Computed values

r2SCAN predicts that Zr3TaSi2 in Fmm2 has a reflectivity (450 nm) of 50 %, a reflectivity (550 nm) of 51 %, a reflectivity (633 nm) of 55 % and a reflectivity (650 nm) of 56 %.